Computed values

At the HSE level, amorphous indium gallium oxide (In:Ga = 1:5 in atomic ratio) with interstitial hydrogen (per-site values, averaged) (remark: a learned potential made the glass; probably too shallow; leaves out levels buried in the valence band, so may be too shallow) shows an occupied Kohn-Sham level of H relative to the CBM, charge state -1 of -2.69 eV.
At the HSE06 (relaxed in HSE06) level, interstitial H in amorphous In-Ga-Zn oxide (In:Ga:Zn = 5:1:6) (mean over sites) (remark: a learned potential made the glass; probably too shallow; leaves out levels buried in the valence band, so may be too shallow) shows an occupied Kohn-Sham level of H relative to the CBM, charge state -1 of -1.76 eV.
According to HSE06 (relaxed in HSE06), amorphous gallium zinc oxide (Ga:Zn = 1:2 in atomic ratio) with interstitial hydrogen (per-site values, averaged) (remark: a learned potential made the glass; probably too shallow; leaves out levels buried in the valence band, so may be too shallow) has an occupied Kohn-Sham level of H relative to the CBM, charge state -1 of -2.35 eV.
At the HSE level, low-density amorphous InGaZnO₄ (mass density 5.53 g/cm³) containing an H_i defect (mean of 5 sites, each with 2 Zn nearest neighbours) (remark: a learned potential made the glass; probably too shallow; leaves out levels buried in the valence band) shows an occupied Kohn-Sham level of H relative to the CBM, charge state -1 of -1.97 eV.
At the HSE level, a-In-Ga-Zn-O (In:Ga:Zn = 1:1:4) containing an H_i defect (average, 4 sites, each with 1 In + 1 Zn around it) (remark: a learned potential made the glass; probably too shallow; leaves out levels buried in the valence band) shows an occupied Kohn-Sham level of H relative to the CBM, charge state -1 of -2.00 eV.
At the HSE level, amorphous indium zinc oxide (In:Zn = 1:1 in atomic ratio) with interstitial hydrogen (mean of 4 sites, each with 2 Zn nearest neighbours) (remark: a learned potential made the glass; probably too shallow; leaves out levels buried in the valence band; some of its traps are shallow in r2SCAN, and may ionise in a larger cell) shows an occupied Kohn-Sham level of H relative to the CBM, charge state -1 of -1.48 eV.
According to HISS, a-In-Ga-Zn-O (In:Ga:Zn = 4:1:1) containing an H_i defect (per-site values, averaged) (remark: a learned potential made the glass; leaves out levels buried in the valence band, so may be too shallow) has an occupied Kohn-Sham level of H relative to the CBM, charge state -1 of -2.53 eV.
At the DD-PBE0 level, a-In-Ga-Zn-O (In:Ga:Zn = 1:1:2) containing an H_i defect (per-site values, averaged) (remark: a learned potential made the glass; leaves out levels buried in the valence band, so may be too shallow) shows an occupied Kohn-Sham level of H relative to the CBM, charge state -1 of -2.95 eV.
At the HSE level, H_i in amorphous In₂O₃ (mean of 16 sites, each with 2 In nearest neighbours) (remark: a learned potential made the glass; probably too shallow; leaves out levels buried in the valence band) shows an occupied Kohn-Sham level of H relative to the CBM, charge state -1 of -1.52 eV.
According to HISS, a-In-Ga-Zn-O (In:Ga:Zn = 1:2:1) containing an H_i defect (per-site values, averaged) (remark: a learned potential made the glass; leaves out levels buried in the valence band, so may be too shallow) has an occupied Kohn-Sham level of H relative to the CBM, charge state -1 of -3.14 eV.
According to DD-PBE0, amorphous indium zinc oxide (In:Zn = 5:1 in atomic ratio) with interstitial hydrogen (per-site values, averaged) (remark: a learned potential made the glass; leaves out levels buried in the valence band, so may be too shallow) has an occupied Kohn-Sham level of H relative to the CBM, charge state -1 of -2.11 eV.
At the HSE level, amorphous indium gallium oxide (In:Ga = 1:2 in atomic ratio) with interstitial hydrogen (mean of 6 sites, each with 2 In nearest neighbours) (remark: a learned potential made the glass; probably too shallow; leaves out levels buried in the valence band) shows an occupied Kohn-Sham level of H relative to the CBM, charge state -1 of -2.48 eV.